We ran r2SCAN meta-GGA on La₄Cu₂Au₅ [No. 10] (remark: metallic, and in good metals electrons carry most of the heat) and found that its ratio of bulk to shear moduli (K/G) is 4.71, its longitudinal wave velocity is 3.04 km/s, its transverse speed of sound is 1.24 km/s, its average sound velocity is 1.40 km/s, its Debye temperature θD is 144 K and its κ_min is 0.37 W m⁻¹ K⁻¹.

We ran r2SCAN meta-GGA on LaCe₂Cu₄Si₄ [No. 71] and found that its N(EF) is 0.62 per eV per atom.

We ran r2SCAN+rVV10 on BaCd₂SbP [No. 156] and found that its calculated band gap including spin-orbit coupling is 0.00 eV.

We ran r2SCAN meta-GGA on Mg4Pd2Zn [P4/mmm] and found that its C11 is 126 GPa, its C12 is 30.1 GPa, its C13 is 57.3 GPa, its C33 is 103 GPa, its C44 is 31.7 GPa and its C66 is 14.0 GPa.

When Y2ZrAl [Imm2] is calculated with r2SCAN meta-GGA, the occupation n_4d per Y atom is 2.1, the normalized first moment of the occupied Y 4d projected density of states about EF is -1.37 eV, the occupation n_4d per Zr atom is 3.0, the normalized first moment of the occupied Zr 4d projected density of states about EF is -1.19 eV, the occupation n_3p per Al atom is 2.3 and the normalized first moment of the occupied Al 3p projected density of states about EF is -2.02 eV.

We ran r2SCAN+rVV10 shifted to the HSE06 gap on Ba₈As₄Br₃Cl [No. 166] and found that its refractive index at 589 nm (E ⊥ c) is 2.73 and its c-axis refractive index at 589 nm is 2.72.

We ran r2SCAN meta-GGA on Mg3Au2Zn9 [Immm] and found that its Au 5d contribution to N(EF) in states per eV per Au atom is 0.056 and its Zn 3d contribution to N(EF) in states per eV per Zn atom is 0.006.

When Ca₂Ac₃NpN₆ [No. 2] is calculated with HSE06 hybrid DFT, the calculated bandgap is 1.12 eV.

We ran r2SCAN+rVV10 on Na₂Ce₂USe₆ [No. 12] and found that its nearest-neighbour U–Se distance is 2.83 angstrom, its nearest-neighbour Ce–Se distance is 2.96 angstrom and its nearest-neighbour Na–Se distance is 3.02 angstrom.

When NbNiSn [No. 194] is calculated with r2SCAN meta-GGA, the N(EF) is 0.68 per eV per atom.

When Y₆AgGa₂ [No. 71] is calculated with r2SCAN meta-GGA, the Y 4d contribution to N(EF) in states per eV per Y atom is 0.60, the Ag 4d contribution to N(EF) in states per eV per Ag atom is 0.084, the Ga 4s contribution to N(EF) in states per eV per Ga atom is 0.017 and the Ga 4p contribution to N(EF) in states per eV per Ga atom is 0.25.

When Ba₂NpO₃N [No. 71] is calculated with r2SCAN meta-GGA, the CBM effective mass is 5.90 m_e.

We ran r2SCAN meta-GGA on Ca₂PtZn₇ [No. 115] and found that its C11 is 79.3 GPa, its C12 is 61.7 GPa, its C13 is 63.2 GPa, its C33 is 112 GPa, its C44 is 27.6 GPa and its C66 is 28.3 GPa.

When MgRhAl₁₁ [No. 12] is calculated with r2SCAN meta-GGA, the intensity reflection coefficient at 450 nm is 77 %, the intensity reflection coefficient at 550 nm is 78 %, the intensity reflection coefficient at 633 nm is 78 % and the intensity reflection coefficient at 650 nm is 78 %.

When Tl₂InI₃ [No. 71] is calculated with r2SCAN+rVV10, the valence-band separation Ev1 − Ev2 is 0.79 eV.

We ran r2SCAN+rVV10 on Ba₃Ac₂UAs₆ [No. 12] and found that its electron m* at 8° relative to the a axis is 26 m_e, its electron effective mass me* along the b direction is 26 m_e and its me* at 8° from the ab-plane normal is 35 m_e.

We ran r2SCAN meta-GGA on Sc₄C₅ [No. 55] and found that its mean net atomic charge of Sc from Bader analysis is 1.70 e and its mean net atomic charge of C from Bader analysis is -1.36 e.

We ran r2SCAN meta-GGA on Mg₂ZnN₂ [No. 139] and found that its valence-band separation Ev1 − Ev2 is 0.00 eV.

We ran r2SCAN shifted to the HSE06 gap+SOC on Rb2PbMgCl6 [Fm-3m] and found that its absorption threshold for vertical transitions at α = 10 μm⁻¹ is 4.62 eV, its α at 589 nm (direct transitions only) is 0.00 per μm and its photovoltaic efficiency limit of a 0.5 μm film from direct optical transitions is 0.0 %.

When CaHfIrO6 [P-31c] is calculated with r2SCAN shifted to the HSE06 gap, the calculated excess of the optical onset over the energy gap is 0.10 eV, the absorption threshold for vertical transitions at α = 10 μm⁻¹ is 2.29 eV, the α at 589 nm (direct transitions only) is 1.0 per μm and the photovoltaic efficiency limit of a 0.5 μm film from direct optical transitions is 19.5 %.

When NbSiP [No. 139] is calculated with r2SCAN meta-GGA, the V/N is 15.9 Å³ per atom.

We ran r2SCAN meta-GGA on InGa2Sn [Cmcm] and found that its In 5s contribution to N(EF) in states per eV per In atom is 0.12, its In 5p contribution to N(EF) in states per eV per In atom is 0.27, its Ga 4s contribution to N(EF) in states per eV per Ga atom is 0.11, its Ga 4p contribution to N(EF) in states per eV per Ga atom is 0.26, its Sn 5s contribution to N(EF) in states per eV per Sn atom is 0.076 and its Sn 5p contribution to N(EF) in states per eV per Sn atom is 0.36.

When Nb₄AuC₂ [No. 63] is calculated with r2SCAN meta-GGA, the calculated band gap including spin-orbit coupling is 0.00 eV.

When CsTlSnCl4 [I4mm] is calculated with r2SCAN+rVV10, the valence-band separation Ev1 − Ev2 is 2.62 eV.